First-principles data

Tetrakis(dimethylamido)hafnium adsorbed on a full inhibitor layer of hexamethyldisilazane (bound by SiMe3(NHSiMe3) + H* → SiC3H9* + SiC3H11N; 2.5 per nm²), less one molecule per cell, on OH-terminated amorphous HfO2 (6.7 OH nm⁻²) (1.19 nm² cell) was studied in r²SCAN+rVV10 (remark: one patch of a glass that a learned potential made), where its closest H···Hf contact, H of the molecule to Hf of the surface equals 3.04 Å, its precursor Hf height relative to the top of the undisturbed layer (highest heavy atom) equals 0.4 Å and its net molecular charge in the adsorbed state (Bader partitioning) equals 0.01 e.